{"formula": "LiCaP7 (lithium calcium phosphide)", "sg": "Pna21, #33", "xc": "r2SCANh", "magnetic moment [μ_B/atom]": 0.00}
{"formula": "TiTa2Be2 intermetallic", "sg": "P4/mbm, #127", "case": "spin polarisation off", "xc": "r²SCAN", "G [GPa]": 94, "Young's modulus E [GPa]": 238}
{"formula": "EuLu2ZnAl2 intermetallic", "sg": "I4/mmm, #139", "xc": "r²SCAN", "V/N [A^3/atom]": 22.9}
{"formula": "Sn5Sb2Se8", "sg": "P-3m1", "xc": "r2SCAN+rVV10", "V/N [A^3/atom]": 26.9}
{"formula": "LiOH·H2O", "sg": "Cm, #8", "xc": "HSE", "calculated minimum direct band gap [eV]": 6.55}
{"formula": "MgSO4·5H2O", "sg": "P-1", "xc": "DD-r2SCANH", "difference between the lowest direct and fundamental band gaps (E_dir − E_g) in DD-r2SCANH [eV]": 0.05}
{"formula": "BaFeAs2 (barium iron arsenide)", "sg": "P21/m, #11", "xc": "GGA-PBE", "ρ [g/cm³]": 5.94, "formation energy with respect to competing phases [meV/atom]": 51, "cohesive energy [eV atom⁻¹]": 3.81, "DOS at E_F [per eV per atom]": 0.19}
{"formula": "RaSrSnO4 (radium strontium tin oxide)", "sg": "C2/m, #12", "xc": "r²SCAN", "magnetic moment [μ_B/atom]": 0.00}
{"formula": "WNi4P2 (tungsten nickel phosphide)", "sg": "P42/mnm, #136", "xc": "r²SCAN", "ρ [g/cm³]": 10.10, "formation energy with respect to competing phases [meV/atom]": 97, "cohesive energy [eV atom⁻¹]": 5.12, "DOS at E_F [per eV per atom]": 0.36}
{"formula": "cubic perovskite RbSnBr3", "sg": "Pm-3m", "xc": "r2SCAN+rVV10", "V/N [A^3/atom]": 38.1}
{"formula": "CsHg2 intermetallic", "sg": "Imma, #74", "xc": "r2SCAN+rVV10", "magnetic moment [μ_B/atom]": 0.00}
{"formula": "NaFe4S4 (sodium iron sulfide)", "sg": "Cmmm, #65", "xc": "r2SCAN+rVV10", "V/N [A^3/atom]": 19.5}